DFT results

Within r2SCAN+D3(BJ)-ATM, TiPt2S2Se4 in P3m1 (at 1 GPa) is found to have an electronic density of states near the Fermi level (within about 0.2 eV) of 0.223 states/eV per atom.
Pd5AgP in P4/mmm was studied in PBEsol, where its electronic density of states near the Fermi level (within about 0.2 eV) equals 0.478 states/eV per atom.
Co4NiAl3 in P4mm, no. 99 (+2.25% shear strain between [001] and [100]) was studied in r2SCAN, where its electronic density of states near the Fermi level (within about 0.2 eV) equals 0.468 states/eV per atom, its degree of spin polarisation around E_F equals -26.30 % and its max. atomic spin moment m_s equals 2.038 Bohr magnetons.
Within PBEsol, Ag6CdGa in P4/mmm, no. 123 (on the lattice of Ag6ZnGa) is found to have an electronic density of states near the Fermi level (within about 0.2 eV) of 0.302 states/eV per atom.
Ca2LaInSi in I4mm, no. 107 was studied in LDA, where its electronic density of states near the Fermi level (within about 0.2 eV) equals 1.070 states/eV per atom.
Hg5Al2 in I4/mmm (at 2.5 GPa) was studied in HSE06, where its electronic density of states near the Fermi level (within about 0.2 eV) equals 0.311 states/eV per atom.
Within LDA, TaWN2 in P-6m2, no. 187 is found to have an electronic density of states near the Fermi level (within about 0.2 eV) of 0.400 states/eV per atom and a Fermi-surface average of v_F of 5.658 10⁵ m/s.
Ta7Mo in R-3m, no. 166 was studied in MS-B86bl, where its electronic density of states near the Fermi level (within about 0.2 eV) equals 1.104 states/eV per atom.
V6CO2 in P-31m, no. 162 was studied in HISS, where its electronic density of states near the Fermi level (within about 0.2 eV) equals 0.482 states/eV per atom.
Ta2MoGe2Si4 in C2, no. 5 (at 12 GPa) was studied in PBEsol, where its electronic density of states near the Fermi level (within about 0.2 eV) equals 0.320 states/eV per atom.
Within PBEsol, GaIn3N2Sb2 in Pm, no. 6 (-1.2% uniaxial strain along [001]) (remark: doubtful: the average over energy may be far from the value at the Fermi level itself, and can even change the other way) is found to have an electronic density of states near the Fermi level (within about 0.2 eV) of 0.272 states/eV per atom.
Within PBEsol, dhcp Co in P63/mmc is found to have an electronic density of states near the Fermi level (within about 0.2 eV) of 0.904 states/eV per atom, a Fermi-surface average of v_F of 3.237 10⁵ m/s, a degree of spin polarisation around E_F of -65.51 % and a max. atomic spin moment m_s of 1.606 Bohr magnetons. When Co (phase not stated) is measured, the ordered moment is 1.71 μB (for Co, spin moment, 3d plus 4s, neutron diffraction).
La2Rh in R-3m, no. 166 was studied in N12, where its electronic density of states near the Fermi level (within about 0.2 eV) equals 1.206 states/eV per atom and its Fermi-surface average of v_F equals 3.134 10⁵ m/s.
Within LDA+U, a sheet of WReO6 is found to have an electronic density of states near the Fermi level (within about 0.2 eV) of 0.331 states/eV per atom.
Within PBEsol+SOC, Mn2RuAuSb2 in P-4m2, no. 115 is found to have an electronic density of states near the Fermi level (within about 0.2 eV) of 0.495 states/eV per atom, a max. atomic spin moment m_s of 3.565 Bohr magnetons and a largest single-atom μ_orb (magnitude) of 0.065 Bohr magnetons.
Within PBEsol, Zr2Rh4NiIr in Cmmm, no. 65 is found to have an electronic density of states near the Fermi level (within about 0.2 eV) of 0.845 states/eV per atom.
MoPt5Cu4 in P4/mmm, no. 123 (+2% biaxial strain in the (001) plane) was studied in PBEsol, where its electronic density of states near the Fermi level (within about 0.2 eV) equals 0.785 states/eV per atom, its energy relative to the unstrained structure equals 6.509 meV/atom and its direction-averaged in-plane stress σ_ip (positive for tension) equals 3.291 GPa.
Ti3V2N4 in C2/m, no. 12 was studied in r2SCAN, where its electronic density of states near the Fermi level (within about 0.2 eV) equals 0.273 states/eV per atom.
Within PBEsol, AlMo3 in Immm is found to have an electronic density of states near the Fermi level (within about 0.2 eV) of 0.746 states/eV per atom and a Fermi-surface average of v_F of 3.796 10⁵ m/s.
NiZrGeAs in P4/nmm, no. 129 (at 4 GPa) was studied in r2SCAN, where its electronic density of states near the Fermi level (within about 0.2 eV) equals 0.573 states/eV per atom, its degree of spin polarisation around E_F equals -58.27 % and its max. atomic spin moment m_s equals 0.294 Bohr magnetons.
Within r2SCAN+SOC, TiTaFeIr in F-43m, no. 216 is found to have an electronic density of states near the Fermi level (within about 0.2 eV) of 0.620 states/eV per atom, a max. atomic spin moment m_s of 2.076 Bohr magnetons and a largest single-atom μ_orb (magnitude) of 0.034 Bohr magnetons.
MnNi6In in P4/mmm was studied in rSCAN, where its electronic density of states near the Fermi level (within about 0.2 eV) equals 0.589 states/eV per atom, its degree of spin polarisation around E_F equals -31.50 % and its max. atomic spin moment m_s equals 3.606 Bohr magnetons.
Within r2SCAN, Ba4PtSeI2 in P2/m, no. 10 is found to have an electronic density of states near the Fermi level (within about 0.2 eV) of 0.646 states/eV per atom.
GaAlSb2 in P63mc was studied in r2SCAN (remark: doubtful), where its electronic density of states near the Fermi level (within about 0.2 eV) equals 0.235 states/eV per atom.